Computed values

Task: estimate the LAK on r2SCAN geometries result for an O atom (bonded to 4 Zn at 1.96 to 2.06 Å) (the lower in coupling of 2 such) in amorphous Ga-Zn oxide (Ga:Zn = 1:5) (defect-free, quenched sample 5) (remark: such values missed their lab check; a learned potential made the glass).
Answer: quadrupole coupling C_Q of ¹⁷O 1.98 MHz